Simulation summary

SevenNet-0 (machine-learned potential) predicts that cubic Nb$_{2}$CN (Fd-3m, cubic) has a configurational energy (Imma ordering taken as zero) of -4.953 meV atom⁻¹.